C13H13CuKN2O3S (P-1) by r2SCAN+rVV10 => number of electrons in occupied 2p states per O atom 4.7, barycentre of the filled part of the O 2p band referenced to the valence band edge Ev -3.94 eV, number of electrons in occupied 2p states per N atom 3.7, barycentre of the filled part of the N 2p band referenced to the valence band edge Ev -4.50 eV, number of electrons in occupied 1s states per H atom 0.7, barycentre of the filled part of the H 1s band referenced to the valence band edge Ev -5.48 eV
NaLiThS3 (P2_1/m) by r2SCAN+SOC => spin-splitting energy ΔE (VB) 0.00 meV, spin-splitting parameter α of the valence band 0.00 eV Å, spin splitting ΔCB 0.00 meV, k-linear conduction-band spin-splitting coefficient 0.00 eV Å
Cs4LiCa3Br12 (Im-3m) by r2SCAN+rVV10 => volume per atom 34.9 Å³ per atom
Li2RhGa (F-43m) by DFT-r2SCAN => ε″ (interband, 0.5 eV) 37, ε″ (interband, 0.75 eV) 44, ε″ (interband, 1 eV) 20, ε″ (interband, 1.25 eV) 17, ε″ (interband, 1.5 eV) 13, ε″ (interband, 2 eV) 13
YTiZn4 (F-43m) by DFT-r2SCAN => density of states at the Fermi energy 0.51 per eV per atom
α-LiUO2(PO4) by DFT-r2SCAN => formation enthalpy -2.85 eV/atom
NbNiRuIr (Pmmm) by DFT-r2SCAN (remark: metallic, and in good metals electrons carry most of the heat) => B/G ratio 1.88, P-wave velocity VP 6.03 km/s, speed of sound (transverse waves) 3.37 km/s, average sound velocity 3.75 km/s, Debye temperature θD 465 K, lower limit of lattice thermal conductivity 1.2 W m⁻¹ K⁻¹
Sc3Mg3PtAu2 (P-62m) by DFT-r2SCAN => formation enthalpy -0.74 eV/atom